Simulation summary

Sc3MgB8 [P6/mmm], spin-orbit: if heavy; DFT (r2SCAN); phonon-limited resistivity at 300 K along the most conductive direction (r2SCAN, with any spin-orbit correction): 13.20 micro-ohm cm; ρ_max/ρ_min over directions (r2SCAN, SOC-corrected where applicable): 1.39; ρph(77 K) from Ziman's formula (r2SCAN, with any SOC correction): 0.44 micro-ohm cm; phonon-limited TCR at 300 K: 0.564 % per K; electron Drude lifetime τD at T = 300 K from r2SCAN, with spin–orbit correction if any: 15.1 fs; unscreened plasma frequency (r2SCAN, spin-orbit corrected where applicable): 4.47 eV
Ca3N [R-3c], spin-orbit: if heavy; DFT (r2SCAN); phonon-limited resistivity at 300 K along the most conductive direction (r2SCAN, with any spin-orbit correction): 6.73 micro-ohm cm; ρ_max/ρ_min over directions (r2SCAN, SOC-corrected where applicable): 4.38; phonon-limited electrical resistivity at 77 K from the Ziman formula: 2.07 micro-ohm cm; d ln ρe-ph/dT at T = 300 K (r2SCAN, SOC-corrected where applicable): 0.378 % per K; electron Drude lifetime τD at T = 300 K from r2SCAN, with spin–orbit correction if any: 36.0 fs; unscreened plasma frequency (r2SCAN, spin-orbit corrected where applicable): 3.13 eV
Ni2AlSi3 [I-42d]; DFT (r2SCAN); phonon-limited resistivity at 300 K along the most conductive direction (r2SCAN, with any spin-orbit correction): 5.46 micro-ohm cm
YCu2Si2 [I4/mmm], spin-orbit: if heavy; DFT (r2SCAN); phonon-limited resistivity at 300 K along the most conductive direction (r2SCAN, with any spin-orbit correction): 9.57 micro-ohm cm; ρ_max/ρ_min over directions (r2SCAN, SOC-corrected where applicable): 1.05; ρph(77 K) from Ziman's formula (r2SCAN, with any SOC correction): 1.24 micro-ohm cm; d ln ρe-ph/dT at T = 300 K (r2SCAN, SOC-corrected where applicable): 0.389 % per K; electron Drude lifetime τD at T = 300 K from r2SCAN, with spin–orbit correction if any: 19.1 fs; unscreened plasma frequency (r2SCAN, spin-orbit corrected where applicable): 5.10 eV
Zr2CN [R-3m], spin-orbit: if heavy; DFT (r2SCAN); phonon-limited resistivity at 300 K along the most conductive direction (r2SCAN, with any spin-orbit correction): 12.59 micro-ohm cm; ρ_max/ρ_min over directions (r2SCAN, SOC-corrected where applicable): 1.04; ρph(77 K) from Ziman's formula (r2SCAN, with any SOC correction): 0.80 micro-ohm cm; phonon-limited TCR at 300 K: 0.475 % per K; electron Drude lifetime τD at T = 300 K from r2SCAN, with spin–orbit correction if any: 8.9 fs; unscreened plasma frequency (r2SCAN, spin-orbit corrected where applicable): 6.55 eV
Zr2N [P42/mnm], spin-orbit: if heavy; DFT (r2SCAN); phonon-limited resistivity at 300 K along the most conductive direction (r2SCAN, with any spin-orbit correction): 15.54 micro-ohm cm; ρ_max/ρ_min over directions (r2SCAN, SOC-corrected where applicable): 2.82; ρph(77 K) from Ziman's formula (r2SCAN, with any SOC correction): 2.68 micro-ohm cm; d ln ρe-ph/dT at T = 300 K (r2SCAN, SOC-corrected where applicable): 0.420 % per K; electron Drude lifetime τD at T = 300 K from r2SCAN, with spin–orbit correction if any: 11.3 fs; unscreened plasma frequency (r2SCAN, spin-orbit corrected where applicable): 3.98 eV
KBeZn12 [Fm-3c], spin-orbit: if heavy; DFT (r2SCAN); phonon-limited resistivity at 300 K along the most conductive direction (r2SCAN, with any spin-orbit correction): 14.67 micro-ohm cm; ρ_max/ρ_min over directions (r2SCAN, SOC-corrected where applicable): 1.00; ρph(77 K) from Ziman's formula (r2SCAN, with any SOC correction): 2.29 micro-ohm cm; d ln ρe-ph/dT at T = 300 K (r2SCAN, SOC-corrected where applicable): 0.365 % per K; electron Drude lifetime τD at T = 300 K from r2SCAN, with spin–orbit correction if any: 28.0 fs; unscreened plasma frequency (r2SCAN, spin-orbit corrected where applicable): 3.45 eV
Ti3CN [C2/m], spin-orbit: if heavy; DFT (r2SCAN); phonon-limited resistivity at 300 K along the most conductive direction (r2SCAN, with any spin-orbit correction): 21.34 micro-ohm cm; ρ_max/ρ_min over directions (r2SCAN, SOC-corrected where applicable): 2.44; phonon-limited electrical resistivity at 77 K from the Ziman formula: 1.67 micro-ohm cm; d ln ρe-ph/dT at T = 300 K (r2SCAN, SOC-corrected where applicable): 0.477 % per K; electron Drude lifetime τD at T = 300 K from r2SCAN, with spin–orbit correction if any: 24.3 fs; unscreened plasma frequency (r2SCAN, spin-orbit corrected where applicable): 2.53 eV
ScTi2B2N2 [P-3m1]; DFT (r2SCAN); phonon-limited resistivity at 300 K along the most conductive direction (r2SCAN, with any spin-orbit correction): 17.65 micro-ohm cm
Ti2O [Pbcn], spin-orbit: if heavy; DFT (r2SCAN); phonon-limited resistivity at 300 K along the most conductive direction (r2SCAN, with any spin-orbit correction): 31.83 micro-ohm cm; ρ_max/ρ_min over directions (r2SCAN, SOC-corrected where applicable): 1.78; phonon-limited electrical resistivity at 77 K from the Ziman formula: 3.10 micro-ohm cm; d ln ρe-ph/dT at T = 300 K (r2SCAN, SOC-corrected where applicable): 0.422 % per K; electron Drude lifetime τD at T = 300 K from r2SCAN, with spin–orbit correction if any: 20.7 fs; unscreened plasma frequency (r2SCAN, spin-orbit corrected where applicable): 2.39 eV
NiAlSi [P4/nmm], spin-orbit: if heavy; DFT (r2SCAN); phonon-limited resistivity at 300 K along the most conductive direction (r2SCAN, with any spin-orbit correction): 8.09 micro-ohm cm; ρ_max/ρ_min over directions (r2SCAN, SOC-corrected where applicable): 1.58; ρph(77 K) from Ziman's formula (r2SCAN, with any SOC correction): 0.95 micro-ohm cm; d ln ρe-ph/dT at T = 300 K (r2SCAN, SOC-corrected where applicable): 0.401 % per K; electron Drude lifetime τD at T = 300 K from r2SCAN, with spin–orbit correction if any: 11.1 fs; unscreened plasma frequency (r2SCAN, spin-orbit corrected where applicable): 6.93 eV
Sc7B10S2 [P-6m2]; DFT (r2SCAN); phonon-limited resistivity at 300 K along the most conductive direction (r2SCAN, with any spin-orbit correction): 12.90 micro-ohm cm
LiSc2O3 [Immm], spin-orbit: if heavy; DFT (r2SCAN); phonon-limited resistivity at 300 K along the most conductive direction (r2SCAN, with any spin-orbit correction): 19.01 micro-ohm cm; ρ_max/ρ_min over directions (r2SCAN, SOC-corrected where applicable): 1.87; ρph(77 K) from Ziman's formula (r2SCAN, with any SOC correction): 1.30 micro-ohm cm; phonon-limited TCR at 300 K: 0.455 % per K; electron Drude lifetime τD at T = 300 K from r2SCAN, with spin–orbit correction if any: 10.1 fs; unscreened plasma frequency (r2SCAN, spin-orbit corrected where applicable): 4.32 eV
Sc2Mg4N [P-3m1], spin-orbit: if heavy; DFT (r2SCAN); phonon-limited resistivity at 300 K along the most conductive direction (r2SCAN, with any spin-orbit correction): 10.76 micro-ohm cm; ρ_max/ρ_min over directions (r2SCAN, SOC-corrected where applicable): 5.63; ρph(77 K) from Ziman's formula (r2SCAN, with any SOC correction): 1.40 micro-ohm cm; d ln ρe-ph/dT at T = 300 K (r2SCAN, SOC-corrected where applicable): 0.407 % per K; electron Drude lifetime τD at T = 300 K from r2SCAN, with spin–orbit correction if any: 16.9 fs; unscreened plasma frequency (r2SCAN, spin-orbit corrected where applicable): 4.42 eV
Sc2BeB3 [P6/mmm], spin-orbit: if heavy; DFT (r2SCAN); phonon-limited resistivity at 300 K along the most conductive direction (r2SCAN, with any spin-orbit correction): 20.18 micro-ohm cm; ρ_max/ρ_min over directions (r2SCAN, SOC-corrected where applicable): 1.09; ρph(77 K) from Ziman's formula (r2SCAN, with any SOC correction): 1.01 micro-ohm cm; phonon-limited TCR at 300 K: 0.501 % per K; electron Drude lifetime τD at T = 300 K from r2SCAN, with spin–orbit correction if any: 12.4 fs; unscreened plasma frequency (r2SCAN, spin-orbit corrected where applicable): 4.36 eV
NiCuGaAl [F-43m], spin-orbit: if heavy; DFT (r2SCAN); phonon-limited resistivity at 300 K along the most conductive direction (r2SCAN, with any spin-orbit correction): 6.82 micro-ohm cm; ρ_max/ρ_min over directions (r2SCAN, SOC-corrected where applicable): 1.00; phonon-limited electrical resistivity at 77 K from the Ziman formula: 1.17 micro-ohm cm; d ln ρe-ph/dT at T = 300 K (r2SCAN, SOC-corrected where applicable): 0.359 % per K; electron Drude lifetime τD at T = 300 K from r2SCAN, with spin–orbit correction if any: 12.8 fs; unscreened plasma frequency (r2SCAN, spin-orbit corrected where applicable): 7.48 eV
ScZr2N2 [Immm]; DFT (r2SCAN); phonon-limited resistivity at 300 K along the most conductive direction (r2SCAN, with any spin-orbit correction): 29.86 micro-ohm cm
GaZr4N3 [P63/mmc]; DFT (r2SCAN); phonon-limited resistivity at 300 K along the most conductive direction (r2SCAN, with any spin-orbit correction): 47.73 micro-ohm cm
YZr3B8 [P6/mmm], spin-orbit: if heavy; DFT (r2SCAN); phonon-limited resistivity at 300 K along the most conductive direction (r2SCAN, with any spin-orbit correction): 9.30 micro-ohm cm; ρ_max/ρ_min over directions (r2SCAN, SOC-corrected where applicable): 1.41; phonon-limited electrical resistivity at 77 K from the Ziman formula: 0.53 micro-ohm cm; d ln ρe-ph/dT at T = 300 K (r2SCAN, SOC-corrected where applicable): 0.506 % per K; electron Drude lifetime τD at T = 300 K from r2SCAN, with spin–orbit correction if any: 28.8 fs; unscreened plasma frequency (r2SCAN, spin-orbit corrected where applicable): 4.06 eV
SrNiSi3 [I4mm], spin-orbit: if heavy; DFT (r2SCAN); phonon-limited resistivity at 300 K along the most conductive direction (r2SCAN, with any spin-orbit correction): 16.67 micro-ohm cm; ρ_max/ρ_min over directions (r2SCAN, SOC-corrected where applicable): 1.93; phonon-limited electrical resistivity at 77 K from the Ziman formula: 2.07 micro-ohm cm; d ln ρe-ph/dT at T = 300 K (r2SCAN, SOC-corrected where applicable): 0.394 % per K; electron Drude lifetime τD at T = 300 K from r2SCAN, with spin–orbit correction if any: 10.4 fs; unscreened plasma frequency (r2SCAN, spin-orbit corrected where applicable): 4.86 eV
Sc2NiCu [Fm-3m], spin-orbit: if heavy; DFT (r2SCAN); phonon-limited resistivity at 300 K along the most conductive direction (r2SCAN, with any spin-orbit correction): 16.40 micro-ohm cm; ρ_max/ρ_min over directions (r2SCAN, SOC-corrected where applicable): 1.00; phonon-limited electrical resistivity at 77 K from the Ziman formula: 2.96 micro-ohm cm; d ln ρe-ph/dT at T = 300 K (r2SCAN, SOC-corrected where applicable): 0.355 % per K; electron Drude lifetime τD at T = 300 K from r2SCAN, with spin–orbit correction if any: 9.2 fs; unscreened plasma frequency (r2SCAN, spin-orbit corrected where applicable): 5.69 eV
ZrBeSi [P63/mmc], spin-orbit: if heavy; DFT (r2SCAN); phonon-limited resistivity at 300 K along the most conductive direction (r2SCAN, with any spin-orbit correction): 14.10 micro-ohm cm; ρ_max/ρ_min over directions (r2SCAN, SOC-corrected where applicable): 1.06; ρph(77 K) from Ziman's formula (r2SCAN, with any SOC correction): 1.23 micro-ohm cm; d ln ρe-ph/dT at T = 300 K (r2SCAN, SOC-corrected where applicable): 0.437 % per K; Drude relaxation time at 300 K: 48.9 fs; r2SCAN plasma frequency: 2.61 eV
Sc2ZrAs2Se [Immm], spin-orbit: if heavy; DFT (r2SCAN); phonon-limited resistivity at 300 K along the most conductive direction (r2SCAN, with any spin-orbit correction): 23.28 micro-ohm cm; ρ_max/ρ_min over directions (r2SCAN, SOC-corrected where applicable): 1.35; ρph(77 K) from Ziman's formula (r2SCAN, with any SOC correction): 4.24 micro-ohm cm; d ln ρe-ph/dT at T = 300 K (r2SCAN, SOC-corrected where applicable): 0.362 % per K; electron Drude lifetime τD at T = 300 K from r2SCAN, with spin–orbit correction if any: 7.7 fs; unscreened plasma frequency (r2SCAN, spin-orbit corrected where applicable): 4.84 eV
Rh3Zn2Al [Cmmm]; DFT (r2SCAN); phonon-limited resistivity at 300 K along the most conductive direction (r2SCAN, with any spin-orbit correction): 3.92 micro-ohm cm